Within a mean-field microkinetic model on optB88-vdW//rev-vdW-DF2 (worse than guessing on published processes), thermal ALD of CoSi on Co/Si-terminated CoSi(100) from Co2(CO)8, then SiCl4, then H2 (doses: 10 Pa for 2 s then 100 Pa for 10 s then 100 Pa for 10 s, with 5 s purges) (remark: this model missed its lab check; growth from the precursor alone may be false; the model has no sink for the precursor's carbon, so any that stays limits growth; unlimited, CVD-like growth from an endless supply of gas, off the film's composition, with solid SiO2 favoured) is found to have a net Co growth per cycle (200 °C) of 7.1 atoms/nm² and a net Si growth per cycle (200 °C) of 0.35 atoms/nm².

thermal ALD of CoSi2 on Si-terminated CoSi2(111) from CoCp(CO)2, then SiH2Cl2 (doses: 10 Pa for 2 s then 100 Pa for 10 s, with 5 s purges) was studied in a mean-field microkinetic model on rev-vdW-DF2 (worse than guessing on published processes) (remark: this model missed its lab check; growth from the precursor alone may be false; the model has no sink for the precursor's carbon, so any that stays limits growth; some by-products' volatility is assumed; no growth of CoSi2, with solid C favoured; that may be false, as this functional puts deposition too far uphill; not yet steady), where its net Co growth per cycle (200 °C) equals 0.00 atoms/nm², its net Si growth per cycle (200 °C) equals 0.018 atoms/nm², its net Co growth per cycle (300 °C) equals 0.00 atoms/nm² and its net Si growth per cycle (300 °C) equals 0.0062 atoms/nm².